Simulation summary

Task: estimate the r²SCAN ΔSCF on r²SCAN+rVV10 geometries result for a Zn atom (in C2H5Zn; bonded to C, and to 2 O of the surface) of reacted ZnEt2 (split into C2H5Zn (on O) and C2H5 (on In)) on clean amorphous InGaZnO4 surface (coverage 0.86 × 10¹⁴ cm⁻²) (remark: not checked against measurements; one small patch, and a learned potential made the glass; other products may be lower).
Answer: core-level Zn 2p3/2 binding-energy shift (relative to Zn bonded to 2 C in gaseous ZnEt2) -1.20 eV, initial-state part of the Zn 2p3/2 shift (relative to Zn bonded to 2 C in gaseous ZnEt2) -0.09 eV and final-state (screening) part of the Zn 2p3/2 shift (relative to Zn bonded to 2 C in gaseous ZnEt2) -1.11 eV

Task: estimate the r²SCAN ΔSCF on r²SCAN+rVV10 geometries result for a surface Zn atom (bonded to 3 O, and to N of the adsorbate; level with the adsorbate-free surface's top heavy atom; Zn-O 1.94 to 2.06 Å, Zn-adsorbate N 2.03 Å) beside the adsorbed product of the step Hf(NMe2)4 → Hf(NMe2)3* + NMe2* on pristine wurtzite ZnO(10-10) (coverage 0.75 × 10¹⁴ cm⁻²) (remark: its lab check passed, but had no case like this; the product may have lower forms).
Answer: core-level Zn 2p3/2 binding-energy shift (relative to the substrate's own line) 0.47 eV, initial-state part of the Zn 2p3/2 shift (relative to the substrate's own line) 0.57 eV and final-state (screening) part of the Zn 2p3/2 shift (relative to the substrate's own line) -0.10 eV